r²SCAN on HSE06 geometries gives the Ga_Al–Zn_Al center in wurtzite AlN (charge 0, spin 1/2, about Cs symmetry, nucleus: N with 4 Al at 1.89 to 1.90 Å, 2.92 Å from the atom with the most spin, mean of 2 alike) (remark: in a test radical the isotropic part was over 25% off the all-electron value) a ¹⁴N isotropic hyperfine coupling constant of 3.40 MHz and a ¹⁴N anisotropic hyperfine constant b (A∥ = a + 2b) of 2.57 MHz.